With WC, we obtain for GaAgGeSe4 (space group #82) a ΔH_f of -0.4 eV/atom.